DFT results

| formula | functional | remark | result |
|---|---|---|---|
| single W adatom at a step along the close-packed direction of W(110) | r2SCAN+rVV10 | the slab's magnetism may be an artefact | nearest-neighbor W distance at the step foot 2.42 Å; q_Bader at the step foot -0.19 e; absolute Hirshfeld spin moment at the foot of the step 0.00 μB |
| a single Ru adatom on Ta(110) with W in a quarter of its top layer | r2SCAN+rVV10 | the added element's arrangement is assumed | d(ad–W), shortest, most stable site 2.39 Å; elevation above the unadsorbed surface's outermost atom at the energetically lowest site 1.67 Å; Bader charge at the preferred adsorption site -0.91 e; unsigned Hirshfeld spin moment of the adatom in its ground-state adsorption site 0.00 μB |